First-principles data

trigonal ZrCu₂P₂ (P-3m1, trigonal) by DFT-PBEsol => volume 15 Å³ per atom
monoclinic Mg₄Zn₁₂Se₁₅S (Cm, monoclinic) by r2SCANh => volume 23 Å³ per atom